Simulation summary

Crystal; Symmetry; Theory; Result
monoclinic InGa3N4; Cm, No. 8; HSE06; magnetic moment 0.00 μB/atom
cubic TaVCo4; F-43m, No. 216; r2SCAN; volume 12.3 Å³/atom
monoclinic Ag2ZnIn2S5; Cm, No. 8; r2SCAN; formation energy -0.64 eV/atom
orthorhombic Mg3Te2Se; Cmc2_1, No. 36; r2SCAN with independent particles and HSE06's gap, at long wavelengths; "long-wave birefringence by independent particles 0.019; long-wave refractive index by independent particles 2.23"
cubic Zr6Co23; Fm-3m, No. 225; r2SCAN+DMFT at 600 K with a fixed double counting, paramagnetic, from the conductivity under 0.5 eV; plasma energy of the conductivity under 0.5 eV by DMFT 4.93 eV
tetragonal praseodymium orthovanadate; I4_1/amd, No. 141; Boltzmann equation in r2SCAN; "share of the lattice thermal conductivity that is tunnelling between modes at 300 K by the Boltzmann equation in r2SCAN 3.12 %; ratio of the best direction's lattice thermal conductivity to the worst's at 300 K by the Boltzmann equation in r2SCAN 1.34; lattice thermal conductivity in its worst direction at 300 K by the Boltzmann equation in r2SCAN 8.35 W/(m K); mean width of the phonons, as a share of their frequency, at 300 K by the Boltzmann equation in r2SCAN 1.87 %; mean lattice thermal conductivity at 300 K by the Boltzmann equation in r2SCAN 9.29 W/(m K); mean lattice thermal conductivity in r2SCAN at 300 K in grains of 20 nm 3.62 W/(m K)"
monoclinic K2ThS3; C2/m, No. 12; r2SCAN; formation energy -1.99 eV/atom
Rb2Sc2In2O7; P-31m; MPB, on r2SCAN with the gap of HSE06; shortest wavelength at which a waveguide's dispersion is anomalous 714 nm
monoclinic NiTeO4; P2_1/c, No. 14; r2SCAN+U; "free path beyond which half of the heat is carried at 300 K by the Boltzmann equation in r2SCAN+U 56.2 nm; share of the heat-carrying phonons' scattering that is by four-phonon collisions at 300 K by the Boltzmann equation in r2SCAN+U 4.2 %"
FeCoB2; Pmc21; r2SCAN; "shear modulus 155 GPa; Young's modulus 392 GPa"
orthorhombic UTiNb2O10; Fddd, No. 70; r2SCAN; magnetic moment 0.00 μB/atom
BaCu2GeSe4; P3121; derived from AMSET without the carriers' screening of phonons (r2SCAN's bands fitted to HSE06's, with spin-orbit coupling), and from the phonons' Boltzmann equation (r2SCAN); peak figure of merit with electrons at 600 K for the lattice scaled from 300 K 0.53